Formula	Symmetry	System	Method	Remark	Result
MnBiS2Br	C2/m	(100) surface, 6.2 Å film	r²SCAN+rVV10	not the ground state	VBM depth below vacuum 4.37 eV
Ni3Sn-type Ti3In	-	-	OFR2	-	DOS within ~0.4 eV of EF 1.189 states/eV per atom
Ba2Al4Si3Ge	P-4m2	-	r²SCAN+SOC	-	DOS within ~0.4 eV of EF 0.307 states/eV per atom
ThOPo	P4/nmm, no. 129	nanosheet, 2 layers thick	rVV10	-	electron affinity 4.51 eV
Ru8PbB9	R3m	far pair	GGA-PBEsol	doubtful: the cell, or its vacuum, may be too small for this result	energy change ΔE on forming the pair from isolated defects -0.494 eV
NbCoAl5	P4/mmm	neutral Al vacancy (12-fold site), 28-atom cell, from the pure elements	OFR2	doubtful: it includes the strain energy of another functional's geometry	E_form 0.98 eV
Ag2CdP2S6	C2/c, no. 15	nanosheet, 1-layer slab	rVV10	-	VBM depth below vacuum 6.23 eV
Sn2Si3C2Ge3	I-4m2	In substituting for Si (next to 4 C), 1 in 15	HSE	-	substitutional energy -0.95 eV